Computed values

We ran an optimally tuned hybrid (PBE-based) on SrGeN2 (I-42d) and found that its tuned share of exact exchange at short range is 19.6 % and its spread of the Wannier function that it's tuned on is 1.83 Å². We ran DFT-PBEsol on Ti9Li2N12 (C2/m, no. 12) and found that its shear modulus is 99 GPa and its Young's modulus is 245 GPa. When Ta2HfO7 (Pnma, no. 62) is calculated with DFT-r2SCAN, the volume is 12.3 Å³ per atom. We ran DFT-r2SCAN on the (110) face of Zr2HfSi (P4_2/n, no. 86) and found that its work function is 3.42 eV. When V4Al2O13 (P-1, no. 2) is calculated with DFT-r2SCAN, the energy of formation is -2.70 eV per atom. We ran BEEF-vdW on Ag7HgAsO8STe2 (P2_1, no. 4) (compare: mixture) (remark: relaxed again to a volume 8% larger than its try's) and found that its formation energy in BEEF-vdW is -0.592 eV per atom, its spread of the formation energy over BEEF-vdW's ensemble is 0.091 eV per atom, its spread of the energy above the mixture of its competing phases is 51 meV per atom and its share of the ensemble in which it lies below the mixture of its competing phases is 8 %. When columbite-type SnO2 is calculated with DFT-r2SCAN, the mean surface energy of the equilibrium shape is 1.54 J/m², the share of the equilibrium shape on its main form of face is 46 %, the flatness of the equilibrium shape is 1.06, the elongation of the equilibrium shape is 1.07, the sphericity of the equilibrium shape is 0.94 and the formation energy of a 5 nm particle is -1.702 eV per atom. When the (012) surface of Ge2SiSe4Br4 (P2221) is calculated with r2SCAN+rVV10, the ionization potential is 6.08 eV. When TcBiO5 (P-1, no. 2) is calculated with r2SCAN+rVV10, the net moment is 0.00 μB per atom. We ran DFT-r2SCAN on InAlO3 (P63/mmc) (temperature: 300, carriers: electrons, doping: 19) and found that its longitudinal modulus, as AMSET was given it is 339 GPa. When U3ThMnN8 (I4mm, no. 107) is calculated with DFT-r2SCAN, the volume is 12.6 Å³ per atom. We ran DFT-r2SCAN on the (211) face of Cu9SrSi4 (I4/mcm, no. 140) and found that its surface energy is 1.52 J/m². When the (110) surface of Pb3O4 (Pbam) is calculated with DD-RSH-CAM, as a correction to r2SCAN, the electron affinity by DD-RSH-CAM is 3.45 eV and the ionisation energy by DD-RSH-CAM at the most stable face is 5.99 eV. We ran DFT-HSE06 on SnMg14Te16 (Cm, no. 8) and found that its calculated band gap is 1.36 eV. When AlSiC2 (P-3m1) is calculated with DD-r2SCANH, the calculated band gap is 1.76 eV. We ran r2SCAN+rVV10 on AlAuPd (P-62m, no. 189) and found that its density is 12.01 g/cm³, its cohesive energy is 4.62 eV/atom and its states at Fermi level is 0.181 per eV per atom. When HfRh4Zn2 (Cmmm) is calculated with DFT-r2SCAN, the density is 11.86 g/cm³, the energy above competing phases is 122 meV/atom, the cohesive energy is 5.01 eV/atom and the states at Fermi level is 0.56 per eV per atom. We ran DFT-PBEsol on Nb2S3 (P-31m, no. 162) and found that its volume is 17.2 Å³ per atom. When Hf2O3S (Pcca, no. 54) is calculated with DFT-r2SCAN, the density is 9.92 g/cm³ and the cohesive energy is 7.27 eV/atom. When Ba5Ge2N6 (C2/m, no. 12) is calculated with r2SCAN+rVV10, the energy of formation is -0.71 eV per atom. We ran DFT-r2SCAN on the (113) face of PdIr3Si2 (P-4m2, no. 115) and found that its work function is 5.12 eV. When Nb2Lu2YbCa3O12 (P1, no. 1) is calculated with DFT-r2SCAN, the shear modulus is 86 GPa and the Young's modulus is 219 GPa. We ran DFT-r2SCAN on the (10-10) face of AlBe3N3 (P6_3/mmc, no. 194) and found that its ionization potential is 5.02 eV. When SnCaF6 (R-3, no. 148) is calculated with DFT-r2SCAN, the density is 3.29 g/cm³, the energy above competing phases is -90 meV/atom and the cohesive energy is 4.62 eV/atom.